At the r2SCAN+U+rVV10 level, Tl₂MnF₅·H₂O [Cmcm, #63] shows a theoretical density of 6.33 g/cm^3 and a formation energy ΔEcp relative to the most competing phases of -18 meV/atom.

At the DFT (r2SCAN) level, Li3InO3 [P-31c] shows a theoretical density of 4.34 g/cm^3, a formation energy ΔEcp relative to the most competing phases of 18 meV/atom and a cohesive energy of 4.18 eV/atom. Experiment gives Li3InO3 (P-3c1) a density of 4.4 g/cm³ (single crystal, X-ray density, X-ray diffraction).